DFT results

- BiLu$_{2}$O$_{6}$Sb (R3), biaxial ε$_{∥}$ = +0.5%, (0001) plane: PBEsol atomic volume 15.5 Å^3/atom
- AuBiS$_{2}$ (R-3m), biaxial ε$_{∥}$ = -1.5%, (0001) plane: PBEsol atomic volume 27.6 Å^3/atom
- CdHgSSe (Pmm2): PBEsol atomic volume 26.9 Å^3/atom
- AgLuO (P4/nmm): MACE-MPA-0 (machine-learned potential) atomic volume 17.4 Å^3/atom